First-principles data

Compound & Space group & Method & Energy separation between the spin-up and spin-down valence band maxima [eV] & Conduction band edge splitting ΔE_c between spin channels [eV] \\
\hline
C8H24FeN2Se10Sn4 & I-4 & r2SCAN+rVV10 & 0.64 & 0.02 \\
V2BiGdO8 & I-4m2, No. 119 & DFT-r2SCAN & 0.01 & 0.08 \\
C12H8Br2CoN4 & Pnnm, No. 58 & r2SCAN+rVV10 & 0.11 & 0.07 \\
AmHP4O12 & P-1, No. 2 & DFT-r2SCAN & 2.46 & 2.53 \\
PaMnBeO5 & C2/c, No. 15 & r2SCAN+U & 0.19 & 0.71 \\
CeFr3F6 & C2/m, No. 12 & r2SCAN+U & 4.44 & 0.02 \\
PuK3Cl6 & R-3, No. 148 & r2SCAN+U & 2.03 & 1.69 \\
CrZnP2O7 & P-1, No. 2 & r2SCAN+U & 2.34 & 0.57 \\
Na2PaCl6 & P42/mnm & r2SCAN+rVV10 & 2.84 & 0.32 \\
TiNaK2F6 & Immm, No. 71 & r2SCAN+U & 4.66 & 0.62 \\
Ni2CuTeO6 & P1, No. 1 & r2SCAN+U & 0.21 & 0.65 \\
MnF5 & Pbcm, No. 57 & r2SCAN+U+rVV10 & 0.57 & 2.05 \\
PuZnCsCl6 & P312, No. 149 & r2SCAN+U & 1.77 & 1.36 \\
TiCuSrSe3 & Cmcm, No. 63 & DFT-r2SCAN & 0.27 & 0.52 \\
FeBi12O20 & I222, No. 23 & r2SCAN+U & 0.08 & 1.69 \\
CrPaCl6 & C2/m & r2SCAN+U+rVV10 & 2.92 & 0.85 \\
PuCe2Cs3Te6 & C2/m, No. 12 & r2SCAN+rVV10 & 0.83 & 0.77 \\
K3MnBrF6 & P4/mbm & r2SCAN+U & 0.00 & 0.76 \\
Fe12Co2Zn3O24 & Imm2, No. 44 & r2SCAN+U & 0.19 & 1.02 \\
CrCa2F6 & P4_2/mnm, No. 136 & r2SCAN+U & 5.00 & 0.78 \\
Mo4GaTe4S4 & F-43m, No. 216 & DFT-r2SCAN & 0.01 & 0.83 \\
CuK2Cl2F2 & Cmce, No. 64 & r2SCAN+U & 0.32 & 3.19 \\
MnNaCsCl6 & P312, No. 149 & r2SCAN+U+rVV10 & 0.01 & 1.75 \\
VLa7O7Se5 & Cmcm, No. 63 & DFT-r2SCAN & 0.41 & 0.81 \\
UFeBa2O6 & Fm-3m, No. 225 & r2SCAN+U & 1.13 & 1.03 \\
ReRbH2Cl8 & P-1, No. 2 & r2SCAN+rVV10 & 1.03 & 0.81 \\
VNbO4 & C222_1, No. 20 & r2SCAN+U & 2.45 & 0.05 \\
PaCaCl6 & C2/m, No. 12 & r2SCAN+rVV10 & 2.93 & 0.45 \\
C14H24FeKN8 & I4/m, No. 87 & r2SCAN+rVV10 & 0.58 & 2.98 \\
KCoFeP2O8 & P2_1/c, No. 14 & r2SCAN+U & 0.31 & 1.38 \\
TaAm3O7 & Cmcm, No. 63 & DFT-r2SCAN & 2.81 & 1.37 \\
Ce4N2Te3 & Pnma, No. 62 & r2SCAN+rVV10 & 0.75 & 0.12 \\